- ordered Sc0.75Ga0.25N in C2/m: PBE heat of formation -1.47 eV per atom
- Mn2BiYO6 in R3: PBE+U heat of formation -2.30 eV per atom
- ordered Mg0.5Zn0.5Ge2O5 in Amm2: PBE heat of formation -1.66 eV per atom
- InYN2 in P4/mmm: PBEsol heat of formation -0.86 eV per atom
- Pr3Fe8B6 in Fmmm: PBE heat of formation -0.26 eV per atom
- TiWAl4 in Amm2: PET-MAD-S 1.6 (machine-learned potential) heat of formation -0.27 eV per atom
- SnCdSc4C2 in P-6m2: LDA heat of formation -0.61 eV per atom
- Ru2PbBaO6 in Imm2: PW91 (remark: doubtful: it includes the strain energy of another functional's geometry) heat of formation -1.40 eV per atom
- CuPt-ordered Ga0.5In0.5As in R3m: MACE-MPA-0 (machine-learned potential) heat of formation -0.27 eV per atom
- AlIn4N2As3 in C2: LAK (remark: doubtful: it includes the strain energy of another functional's geometry) heat of formation -0.32 eV per atom
- ordered GaAs0.5P0.5 in P21/m: PBE heat of formation -0.24 eV per atom
- Li2IrReO6 in R3: PBEsol heat of formation -1.57 eV per atom